Simulation summary

1. Si0.5Ge0.5(100)-(2×1), with one H on each dimer atom, then modified (H replaced by Cl: 6.5 per nm²), recoil ejection of Cl from the surface, outermost Cl atom with 1 Cl-Ge bond to the surface, recoil along the outward surface normal, 1.22 nm² cell, 0 K: r²SCAN pre-recoil Cl–Ge bond distance between the kicked species and the surface 2.17 Å, net Bader charge of the kicked chlorine atom prior to recoil -0.51 e